CuSiAsS (R3m), (11-20) surface, 3.8 Å film; r²SCAN; ionization potential (IP): 5.50 eV
rhombohedral Cu2SnCl6 (R-3, rhombohedral), 2D sheet, 2 layers; HSEsol; electron affinity χ: 4.69 eV